DFT results

| Formula | Space group | System | Theory | Remark | Highest-frequency Γ mode without LO–TO splitting [cm^-1] |
|---|---|---|---|---|---|
| In₃Al₃NP₅ | P3m1 | at 3 GPa | DFT-PBEsol | without LO-TO splitting | 528 |
| cesium potassium indium oxide (CsKIn₂O₂) | Cm | - | DFT-PBEsol | without LO-TO splitting | 378 |
| Bi₂O₂Te | I4/mmm | +1.6% biaxial strain in the (110) plane | DFT-PBEsol | without LO-TO splitting | 401 |
| In₄Al₃As₂Bi₅ | R3m | - | PET-OMat-S (machine-learned potential) | without LO-TO splitting | 323 |
| Al₅P₂AsBi₂ | C2 | - | DFT-PBEsol | without LO-TO splitting | 410 |
| Ba2GeO4 | I4/mmm | +2% uniaxial strain along [001] | HISS | without LO-TO splitting | 552 |
| scandium germanide (ScGe₂) | Cmcm | +1% biaxial strain in the (001) plane | HSE12s | without LO-TO splitting | 276 |
| silver titanium tin carbide (AgTi₄SnC₂) | P6̄m2 | - | DFT-PBEsol | without LO-TO splitting | 638 |
| MgHgBeS3 | Imm2 | - | DFT-r2SCAN | without LO-TO splitting | 530 |
| tungsten molybdenum tantalum carbide (WMoTaC₃) | P6̄ | on the lattice of WMoCrC3 | DFT-PBEsol | without LO-TO splitting | 749 |
| TaNbP₂O₁₀ | Amm2 | - | DFT-r2SCAN | without LO-TO splitting | 1102 |
| KAg3ZrSe4 | P-43m | +0.8% uniaxial strain along [110] | DFT-HSE06 | without LO-TO splitting | 283 |
| MoNb₆In intermetallic | Pm3̄ | - | SOGGA11 | without LO-TO splitting | 232 |
| In₅AlP₄As₂ | P3m1 | on the lattice of In5AlP4Sb2 | PET-OMat-S (machine-learned potential) | without LO-TO splitting | 381 |
| cadmium zinc selenide (CdZn₃Se₄) | R3m | - | PET-OMAD-S (machine-learned potential) | without LO-TO splitting | 233 |
| Ti₃Mg₅ intermetallic | Pmmm | - | MACE-MPA-0 (machine-learned potential) | without LO-TO splitting | 267 |